{"compound": "added Cu atom in organosilicate glass (SiCOH), methyl-to-silicon ratio 2:3", "system": "charge state q = 0, arithmetic mean over cells", "method": "r2SCAN", "remark": "the glass is a bond-switching model", "Bader charge of Cu (at the start of migration) [e]": 0.48, "net spin moment (at the start of migration) [μB]": 1, "distance from Cu to its nearest atom (at the start of migration) [Å]": 1.67, "strain energy of the glass (at the start of migration) [eV]": 3.67}
{"compound": "Ru(0001) slab, initially bare, with Cl surface coverage of 15.9 atoms per square nanometre", "system": "reaction Cl(g) → Cl(surface), surface unit cell of 0.76 nm²", "method": "r²SCAN+rVV10", "remark": "this method missed its lab check; a rebuilt layer, which a real surface needn't reach", "mean reaction energy (from zero up to this coverage) [eV]": -2.91}
{"compound": "interstitial H in amorphous In-Ga-Zn-O with an In:Ga:Zn atomic ratio of 1:3:2", "system": "168-atom supercell, sample 8", "method": "HISS + transition-state theory with r²SCAN prefactors", "remark": "a learned potential made the glass; the activation energy is too high, to judge by measurements", "log10 of the defect's diffusivity in cm²/s (at 100 °C, Fermi level at the conduction band minimum, with trapping at charge -1)": -26.2, "log10 of the defect's diffusivity in cm²/s (at 200 °C, Fermi level at the conduction band minimum, with trapping at charge -1)": -20.9, "log10 of the defect's diffusivity in cm²/s (at 300 °C, Fermi level at the conduction band minimum, with trapping at charge -1)": -17.4, "log10 of the defect's diffusivity in cm²/s (at 400 °C, Fermi level at the conduction band minimum, with trapping at charge -1)": -14.9}
{"compound": "a-InGaZnO4 with interstitial O", "system": "at a site where it rests at charge 0 as a peroxide ion, with O bonded to Ga at 1.86 Å, and O bonded to Zn at 2.01 Å, In at 2.15 Å", "method": "DD-PBE0", "remark": "a learned potential made the glass; not checked against measurements, and a related check on crystals missed; a single hole may be bound too weakly; one site in one model", "effective correlation energy U [eV]": -0.89}